Calculated properties

amorphous SiO2 with 4.1 OH per nm², (1-ethyl-1,4-cyclohexadiene)(ethylbenzene)ruthenium adsorbed on a full inhibitor layer of (dimethylamino)trimethylsilane (bound by SiMe3(NMe2) + H* → SiC3H9* + C2H7N; 2.8 per nm²), less one molecule per cell,, 1.45 nm² cell, gas at 10 Pa by transition-state theory on HSE06-D3(BJ)//r²SCAN+rVV10 (remark: not checked against measurements; one patch of a glass that a learned potential made; the slab has a lower form; with estimated vibrations) => log10 θeq of the intact molecule at 250 °C, neglecting reactions -7.0
Ru (0001), bare, (ethylcyclopentadienyl)(pyrrolyl)ruthenium adsorbed on a full inhibitor layer of bis(dimethylamino)dimethylsilane (bound by SiMe2(NMe2)2 → SiC6H17N2* + ½ H2; 1.9 per nm²), 1.57 nm² cell, gas at 10 Pa by transition-state theory on r²SCAN+rVV10 (remark: not checked against measurements; it binds more strongly between the inhibitors; rates may be too high at low temperature; with estimated vibrations) => log10 θeq of the intact molecule at 250 °C, neglecting reactions -7.5
amorphous Al2O3 with 7.2 OH/nm², MoO2Cl2 adsorbed on a full inhibitor layer of trichloro(propyl)silane (bound by Si(nPr)Cl3 + H* → SiC3H7Cl2* + HCl; 2.7 per nm²), less one molecule per cell,, 1.11 nm² cell, gas at 10 Pa by transition-state theory on optB88-vdW//r²SCAN+rVV10 (remark: not checked against measurements; one patch of a glass that a learned potential made; the slab has a lower form; with estimated vibrations) => log10 θeq of the intact molecule at 400 °C, neglecting reactions -5.8
hydroxylated monoclinic ZrO2(-111) with 4.5 bridging OH nm⁻², bis(tert-butylimido)bis(dimethylamido)molybdenum adsorbed, 1.33 nm² cell, gas at 10 Pa by transition-state theory on ωB97M-V//r²SCAN+rVV10 (remark: not checked against measurements; includes a rearrangement of the surface) => log10 θeq of the intact molecule at 250 °C, neglecting reactions 0.0
Mo (110), bare, MoOCl4 adsorbed on a full inhibitor layer of ethanol (bound by EtOH → C2H5O* + ½ H2; 5.9 per nm²), less one molecule per cell,, 1.54 nm² cell, gas at 10 Pa by transition-state theory on optB88-vdW//r²SCAN+rVV10 (remark: not checked against measurements; the adsorbed precursor is ionized, so this holds only at about one per cell; the reference layer relaxed to a lower form; with estimated vibrations) => log10 θeq of the intact molecule at 400 °C, neglecting reactions 0.0
amorphous Si3N4 surface with 4.3 NH2 nm⁻² and 4.3 NH nm⁻², (2,4-dimethylpentadienyl)(ethylcyclopentadienyl)ruthenium adsorbed, 1.16 nm² cell, gas at 10 Pa by transition-state theory on rev-vdW-DF2//r²SCAN+rVV10 (remark: not checked against measurements; one patch of a glass that a learned potential made; the slab has a lower form) => log10 θeq of the intact molecule at 250 °C, neglecting reactions -7.0
bare TiN(100), acetylacetone (enol) adsorbed, 1.16 nm² cell, gas at 10 Pa by transition-state theory on rev-vdW-DF2//r²SCAN+rVV10 (remark: not checked against measurements) => log10 θeq of the intact molecule at 250 °C, neglecting reactions -0.2
bare W(110), MoCl5 adsorbed on a full inhibitor layer of butanoic acid (bound by nPrCOOH → C4H7O* + O* + ½ H2; 4.0 per nm²), 1.48 nm² cell, gas at 10 Pa by transition-state theory on rev-vdW-DF2//r²SCAN+rVV10 (remark: not checked against measurements; with estimated vibrations) => log10 θeq of the intact molecule at 400 °C, neglecting reactions -6.8